When the gas-phase dissociative electron attachment e⁻ + Rh(OMe) → Rh + OCH3⁻ is calculated with PBE0-D3(BJ)//ωB97X-D3(BJ) (remark: not checked against measurements; a ground state's spin is unsure; an atom's spin-orbit lowering may be too small), the thermochemical onset at 0 K is 1.00 eV.
When dissociative electron attachment to gas-phase MoOCl yielding MoCl⁻ + O is calculated with B2GP-PLYP-D3(BJ)//ωB97X-D3(BJ) (remark: not checked against measurements; a ground state's spin is unsure), the thermochemical onset at 0 K is 5.33 eV.
We ran ωB97M-V//ωB97X-D3(BJ) on the gas-phase dissociative electron attachment e⁻ + InMe2Cl → InMe2 + Cl⁻ (remark: not checked against measurements) and found that its thermochemical onset at 0 K is 0.77 eV.
When the gas-phase dissociative electron attachment e⁻ + AlCl2(OiPr) → AlCl(OiPr)⁻ + Cl is calculated with B2GP-PLYP-D3(BJ)//ωB97X-D3(BJ) (remark: not checked against measurements), the thermochemical onset at 0 K is 3.09 eV.